Simulation summary

Q: What does RPBE give for Si diffusion along the (20-21)[1-210] symmetric tilt grain boundary in hcp Ru (remark: the same calculation in r2SCAN missed its lab check)?
A: The segregation energy from the Ru lattice interior, most stable bulk site as reference (negative = stable segregation) is -0.64 eV.

Q: What does HSE06 on r²SCAN geometries give for an O atom (bonded to 2 In and 2 Zn; 3.85 Å from the defect) at an O vacancy with one H 2.7 Å away (charge -1; as H on metal; the missing O was bonded to 1 In and 2 Zn; the metals nearest to the vacant site are Zn at 1.2 Å, Zn at 1.8 Å, In at 2.3 Å, Ga at 2.9 Å and Ga at 2.9 Å) in am-InGaZnO4 (remark: such values missed their lab check; a learned potential made the glass; metals trap two of the electrons, and in HSE06 such forms are almost never as stable as charge +1)?
A: The ¹⁷O QCC (C_Q) is 3.67 MHz.

Task: estimate the r2SCAN result for Ga segregated to the coincidence interface between Mo(110) and Ru(0001) (most strongly compressed Mo site, area per solute 1.05 nm², surface cells matched 15:16, θ = 24.7°, ε(Ru) = 3% and 0.9%) (remark: not checked against measurements; an idealized interface, with no sites tried inside the Ru).
Answer: solute segregation energy, referenced to a substitutional site in bulk Mo (negative values favour segregation) -0.22 eV

Task: estimate the r²SCAN+rVV10 result for Sr- and Nb-codoped o-ZrO2 (Pca2₁), Sr at 6.25% and Nb at 12.5% of the cation sublattice (no applied stress, one SQS realization with cell contents Zr26Nb4Sr2O64).
Answer: average Bader charge of Nb 2.87 e, average Bader charge of Zr 2.69 e, average Bader charge of Sr 1.59 e and average Bader charge of O -1.32 e

Task: estimate the r²SCAN-D4//ωB97X-D3(BJ) result for the gas-phase dissociative ionization e⁻ + P(NH2)(OtBu)2 → P(NH2)(OtBu)⁺ + OtBu + 2 e⁻ (remark: not checked against measurements).
Answer: reaction threshold energy from thermochemistry at 0 K 9.52 eV

Q: What does PBEsol give for the band of the rock of NH2 bonded to Hf (2 modes per cell) at the reacting site after the step N-H* + N-Hf(NH2)3* → (N)2Hf(NH2)2* + NH3 (earlier: HfCl4 binds at N-H and loses Cl as HCl, then NH3 replaces the grafted group's Cl with NH2, releasing HCl (three times)) on AlN(10-10), with one NH2 on each top Al and one H on each top N (0.9 nm² cell) (remark: the product may have lower forms; less sure, as it couples to atoms that were held)?
A: The intensity-weighted mean harmonic frequency is 553 cm-1.

Task: estimate the r²SCAN on HSE06 geometries result for the vacancy-S pair (VO–SO) in alpha-quartz SiO2 (charge +1, spin 1/2, about C1 symmetry, nucleus: O with 2 Si at 1.61 to 1.63 Å, 1.63 Å from the atom with the most spin) (remark: this charge is never the stable one; in a test radical the isotropic part was over 25% off the all-electron value).
Answer: Fermi contact hyperfine coupling a_iso of ¹⁷O -39.2 MHz and anisotropic ¹⁷O hyperfine coupling constant b (A∥ = a + 2b) -12.0 MHz

Task: estimate the r2SCAN result for a Ga atom (bonded to 4 O; 3.84 Å from the defect) at an O vacancy holding two H (charge +2; as one H on metal and a hydroxyl; the missing O was bonded to 1 In, 1 Ga and 1 Zn; nearest metals Ga at 2.0 Å, In at 2.2 Å, Zn at 2.2 Å, Ga at 3.2 Å and Ga at 3.8 Å) in In-Ga-Zn oxide (amorphous, 1:4:1 metal atomic ratio) (remark: such values missed their lab check; a learned potential made the glass).
Answer: ⁷¹Ga NMR quadrupolar coupling parameter C_Q 9.8 MHz and quadrupolar asymmetry 0.55

Q: What does PBEsol (partly with r²SCAN force constants) + T-matrix give for Co at the B position (CoB) in c-BAs (q = -1, 3 unpaired spins) (remark: not checked against measurements; leaves out scattering by the defect's spin or reorientation; from a small supercell, whose images affect the defect strongly)?
A: The lowest phonon resonance frequency (sharp or broad resonance) in the scattering phase shifts is 3.5 THz.

Q: What does HSE06 give for the Sn-Ag pair (SnZn–AgZn) in wurtzite ZnO (space group P63mc, no. 186) (charge +2, spin 1/2, about C1 symmetry, nucleus: Ag with 4 O at 2.03 to 2.51 Å, part of the defect and with the most spin)?
A: The Voronoi atomic spin population ρ is 0.427 electrons, the PAW-sphere s spin population of the atom is -0.003 electrons, the site-projected net spin of p character (PAW sphere) is 0.005 electrons and the d-projected spin magnetization within the atom's PAW sphere is 0.405 electrons.

Task: estimate the ωB97M-V//ωB97X-D3(BJ) result for the gas-phase dissociative ionization e⁻ + LaCl3(py) → LaCl3⁺ + pyridine + 2 e⁻ (py: pyridine) (remark: not checked against measurements).
Answer: reaction threshold energy from thermochemistry at 0 K 11.50 eV

Task: estimate the HSE06 result for B in an interstitial position (B_i) in BiSbTe3 (space group P2/m, no. 10) (ordered phase of the alloy) (remark: a lower state may be missing; a further charge may be stable; this method missed its lab check).
Answer: lowest stable defect charge state 0.00 e

Q: What does RPBE on r²SCAN geometries give for vacancy-assisted Sb migration in Mo3Al (space group Pm-3n, no. 223) (from substitutional Sb on the Mo sublattice plus an Mo vacancy, the most stable pair having Sb on an Al site) (remark: not checked against measurements; an upper bound; activation energies built on it missed their lab check)?
A: The activation energy for migration in three dimensions is 3.47 eV and the maximum saddle-point energy of the dopant-moving jumps, with the lowest dopant–vacancy pair as zero is 1.81 eV.

Task: estimate the PBE0-D3(BJ)/SMD//B3LYP-D4 result for Ti–O bond cleavage by HF in the titanium silicate cluster model Ti(OH)3-OSi(OH)3 in aqueous solution (3 additional explicit water molecules, 1 M etchant, pathway in which the metal first binds the incoming group) (remark: this method missed its lab check; the metal has fewer neighbors than in many solids, so may react far more easily than its film; the metal may hold too few waters; ωB97M-V's barriers on metals are below measured ones; forms with a further bridge, which can be much lower, were left out).
Answer: Δ‡G at 25 °C (greatest increase from the reactants or any preceding local minimum) 39.8 kJ mol⁻¹ and base-10 logarithm of the per-bond Eyring rate in s⁻¹ at 25 °C and an etchant concentration of 1 mol L⁻¹ 5.8

Task: estimate the HSE06 result for Cl in an interstitial position (Cl_i) in ordered In0.25Al0.75P (space group P-43m, no. 215) (ordered phase of the alloy).
Answer: nearest-neighbour Cl–P distance, charge state +1 2.13 Å and nearest-neighbour Cl–Al distance, charge state -1 2.35 Å

Task: estimate the r2SCAN result for an O atom (bonded to 3 Ga; 3.48 Å from the defect) at interstitial H (charge +1; as a hydroxyl; nearest metals Ga at 2.4 Å, Ga at 2.4 Å, Ga at 2.5 Å, Ga at 2.5 Å and Ga at 2.6 Å) in am-Ga2O3 (remark: such values missed their lab check; a learned potential made the glass).
Answer: ¹⁷O QCC (C_Q) 6.82 MHz and quadrupolar asymmetry 0.12

Task: estimate the transition-state theory with Eckart tunneling on ωB97M-V//ωB97X-D3(BJ) result for the gas-phase reaction Hf(CH3)2Cp2 + Si(NH2)4 → Hf(CH3)2(NH2)Cp + Si(NH2)3(cyclo[CHCHCHCHCH]) (second reactant: a molecular model of an amino group; surface modeled: silicon nitride) (remark: not checked against measurements; another of the model's groups binds in the highest saddle, which may lie too low; a lower saddle may exist).
Answer: log10 of the bimolecular rate constant in cm³/(molecule·s) at 100 °C (high-pressure limit) -35.8, log10 of the bimolecular rate constant in cm³/(molecule·s) at 200 °C (high-pressure limit) -31.7, log10 of the bimolecular rate constant in cm³/(molecule·s) at 300 °C (high-pressure limit) -29.0 and log10 of the bimolecular rate constant in cm³/(molecule·s) at 400 °C (high-pressure limit) -27.1

Q: What does rev-vdW-DF2 give for Al(acac)Cl2* → AlCl2* + acac* (acac = acetylacetonate) over the Al termination of Ni2Al3(10-11) (acac: acetylacetonate) (remark: this method missed its lab check; DFT didn't follow the whole path)?
A: The activation barrier relative to the adsorbed reactant is 1.26 eV and the TS energy vs. gas-phase reactant is -1.59 eV.

Task: estimate the r2SCAN result for the P63mc phase of ZnO incorporating 1.2×10²¹ Ce atoms per cm³ in place of 2.78% of its Zn atoms (supercell with periodic neutral dopants, lattice constants from r2SCAN for the undoped host, m site, no spin-orbit) (remark: not checked against measurements; another form is close in energy, and other methods may prefer it).
Answer: supercell magnetic moment per dopant atom 0.93 μ_B, Ce magnetic moment 0.81 μ_B and magnetic moment on the atoms neighboring Ce -0.03 μ_B

Task: estimate the r²SCAN on HSE06 geometries result for the Sr-Sr pair (SrHf–SrHf) in ordered Hf0.5Zr0.5O2 (space group Pc, no. 7) (polar orthorhombic phase, Hf and Zr in alternate (001) planes, charge -1, spin 1/2, about C1 symmetry, nucleus: Zr with 7 O at 2.03 to 2.38 Å, 2.11 Å from the atom with the most spin) (remark: this charge is never the stable one; the sign means little, as η is near 1).
Answer: quadrupole interaction constant eQV_zz/h for zirconium-91 -21.5 MHz

Q: What does LAK on r²SCAN geometries give for an O atom (bonded to 2 In and 2 Zn; 3.07 Å from the defect) at interstitial H (charge +1; as a hydroxyl; nearest metals Zn at 2.4 Å, Ga at 2.6 Å, Zn at 2.6 Å, Zn at 2.7 Å and In at 2.8 Å) in In-Ga-Zn oxide (amorphous, 5:1:6 metal atomic ratio) (remark: such values missed their lab check; a learned potential made the glass)?
A: The ¹⁷O QCC (C_Q) is 2.94 MHz.

Task: estimate the r²SCAN+rVV10 result for the reaction O-H* + TaF5 → O-TaF4* + HF (first ligand exchange) on hydroxylated m-HfO2(-111) slab carrying 2.3 terminal OH and 2.3 bridging OH groups per square nanometre (A_cell = 1.31 nm²) (remark: this method missed its lab check on barriers; a higher saddle may lie on the way; a lower path may exist).
Answer: E_a (from the adsorbed state) 1.29 eV, transition-state energy relative to the separated reactants -2.53 eV, E_a,rev from an intermediate 0.72 eV and overall barrier E_b (biggest climb from any state to a downstream state, up to and including desorption) 2.00 eV

Task: estimate the LAK on r²SCAN geometries result for Zn-substituted BAs (F-43m, 1.56% Zn occupancy on the B site, 5.7×10²⁰ cm⁻³) (without spin-orbit coupling, periodic arrangement of neutral dopant atoms, undoped bulk r2SCAN cell dimensions) (remark: not checked against measurements; the mass is rough, as the band is strongly mixed).
Answer: v_doped/v_undoped (band velocity at the Fermi surface, supercell folding corrected) 0.88

Task: estimate the HSE06 result for interstitial Zn in Al2SbAs (space group P-4m2) (an ordered alloy) (remark: a further charge may be stable; a lower state may be missing; this method missed its lab check).
Answer: max. stable charge state q 2 e and lowest stable defect charge state 0.00 e